According to r²SCAN, an O atom (bonded to 1 Ga and 2 Zn; 3.07 Å from the defect) at an O vacancy (charge 0; the missing O was bonded to 1 Ga and 3 Zn; nearest metals Ga at 1.6 Å, Zn at 1.7 Å, Zn at 2.5 Å, Zn at 2.6 Å and Zn at 3.7 Å) in amorphous InGaZnO$_{4}$ with a low mass density of 5.24 g cm⁻³ (remark: not checked against measurements; a learned potential made the glass; with the core hole its sign may differ) has an O 1s binding energy shift without final-state effects, relative to the O average in the defect-free film of -0.40 eV and an O 1s binding energy shift without final-state effects, relative to the same atom in the absence of the defect of -0.08 eV.